| Crystal | Method | Remark | Result |
|---|---|---|---|
| Pna21 MgSiN2(010) on Fdd2 PdF4(100) | r2SCAN+rVV10 | - | work of separation 3.09 J m⁻²; d_min (film–substrate) 1.58 Å; dipole-induced potential shift at the interface -4.44 eV |
| CuBS2(101) on a rhombohedral Al2O3(01-12) substrate | r2SCAN+rVV10 | - | work of separation 0.76 J m⁻²; d_min (film–substrate) 1.98 Å; dipole-induced potential shift at the interface 0.86 eV |
| Pm-3m ScF3(110) on I4/mmm Na2HgO2(110) | r2SCAN+rVV10 | - | work of separation 0.99 J m⁻²; d_min (film–substrate) 2.03 Å; dipole-induced potential shift at the interface 3.87 eV |
| AlGaAs2(100) [zincblende (110)] on a Bi2O2Se(103) substrate | r2SCAN+rVV10 | - | work of separation 1.23 J m⁻²; d_min (film–substrate) 1.73 Å; dipole-induced potential shift at the interface 0.58 eV |
| Ti3Al(0001) on an AlF3(10-11) substrate | r2SCAN+rVV10 | this method failed a lab check: work of separation | work of separation 1.64 J m⁻² |
| Pnma GeS(100) on P-3m1 SnS2(0001) | r2SCAN+rVV10 | - | work of separation 0.31 J m⁻²; d_min (film–substrate) 3.24 Å; dipole-induced potential shift at the interface -0.29 eV |
| Ti3AlC(100) on an AgAlO2(10-10) substrate | r2SCAN+rVV10 | this method failed a lab check: work of separation | work of separation 2.57 J m⁻² |
| Mo(110) on ZnTiO3(0001) (ilmenite structure) | r2SCAN+rVV10 | this method failed a lab check: a work of adhesion's change between two substrates | work of separation 1.60 J m⁻²; interfacial work of adhesion (bounded above by 2γ of the metal) 1.60 J m⁻²; contact angle θ 122 degrees |